Calculations on HgCs2F4 [I4/mmm] with r²SCAN shifted to the HSE06 gap yield a long-wavelength refractive index of 1.59, an electronic contribution to the dielectric constant of 2.53, an index of refraction n for 589 nm light of 1.61, a long-wavelength birefringence of 0.003, a birefringence Δn at 589 nm of 0.001 and a νd of 44.